First-principles data

- amorphous InGaZnO$_4$ with a low mass density of 4.75 g cm⁻³, O atom (bonded to 2 In and 1 Zn; 2.90 Å from the defect) at an O vacancy holding one H (charge +1; as H on metal; the missing O was bonded to 2 In, 1 Ga and 1 Zn; nearest metals Zn at 2.1 Å, Ga at 2.2 Å, In at 2.6 Å, In at 2.7 Å and Ga at 3.3 Å): r2SCAN (remark: such values missed their lab check; a learned potential made the glass; the sign means little, as η is near 1) ¹⁷O quadrupole coupling constant (C_Q) 5.37 MHz, electric-field-gradient (EFG) asymmetry η 0.98
- amorphous mixed oxide of indium, gallium and zinc in the atomic proportions 3:1:2, O atom (bonded to 3 In and 1 Zn; 3.72 Å from the defect) at interstitial H (charge -1; as a hydroxyl; nearest metals Ga at 2.4 Å, In at 2.6 Å, In at 2.7 Å, Zn at 3.3 Å and In at 3.6 Å): r2SCAN (remark: such values missed their lab check; a learned potential made the glass; it may ionize in a larger cell; metals trap two of the electrons, and in HSE06 such forms are almost never as stable as charge +1) ¹⁷O quadrupole coupling constant (C_Q) 4.14 MHz, electric-field-gradient (EFG) asymmetry η 0.24